At the HSE level, WMg₃O₆ [#146] shows a computed band-gap energy of 4.94 eV.

At the r²SCAN level, a (112)-oriented Ni₃Sc surface [#115] shows an E_surf of 2.09 J/m².

According to GGA-PBEsol, BiHf₂ [#194] has a volumetric mass density of 13.45 g/cm3, an energy relative to competing phases of 128 meV atom⁻¹ and a DOS at EF of 0.62 per eV per atom.

According to HSE, Li2SrSiO4 [Ama2] has a magnetization M of 0.00 μ_B/atom.

At the r²SCAN level, the (121) surface of FeAlCrO4 [Imma] (remark: may be polar) shows an E_surf of 1.54 J/m².

According to r²SCAN, Li5Ta6Se12 [P31m] has a cell volume per atom of 18.8 Å³/atom.

At the r²SCAN level, a (101̄1)-oriented AlNi₆Nb surface [#194] (without spin polarization) shows an E_surf of 2.61 J/m².

At the the study of doping limits (r2SCAN+rVV10, against HSE06's band edges) level, PtSbAs [#61] shows an n-type pinning energy below the CBM of -1.00 eV and a p-type Fermi level limit above Ev of -1.22 eV.